First-principles data

When AsNO [Cc] (on the lattice of PNO) is calculated with DFT-HSE06 (remark: without LO-TO splitting), the highest zone-center phonon frequency is 1047 cm-1.
When monoclinic Ta2SrS5O [Cm] (under uniaxial strain of +1% in the [001] direction) is calculated with DFT-HSE06, the computed band gap is 2.1 eV.
We ran MS2 on tetragonal Ta10VMo intermetallic [I4/mmm] and found that its density of states within about 0.4 eV of the Fermi level is 1.280 states/eV per atom.
We ran DFT-r2SCAN on alpha-Mg2C3 and found that its volume is 13 Å³/atom.